{"formula": "Dy3GaS6", "sg": "Cmc21", "case": "at 600 kelvin", "xc": "r²SCAN", "cubic anharmonic force as a percentage of the harmonic force at classical thermal displacements": 26, "four-phonon percentage of the total scattering rate of heat-carrying phonons": 9, "percent of lattice heat conduction due to interband phonon tunneling": 15}